Compound  Symmetry  Case  Theory  DOS near E$_F$ (about ±0.2 eV) [states/eV per atom]
Ag7In6  R-3m  (10-11) surface, 14.4 Å film  r²SCAN  0.266
Ta4GeSi  P4/mcc  (101) surface, 5.9 Å film  BEEF-vdW  0.930